We ran GGA-PBE on Pb2ScTaO6 (Pmm2) (on the lattice of Ba2ScTaO6) and found that its mean NN distance is 2.077 Å and its ⟨d⟩ from the Pb site to its 12 NNs is 2.961 Å. When HfWN2 (P3m1) is calculated with r2SCAN meta-GGA, the V/N is 10.9 Å³/atom.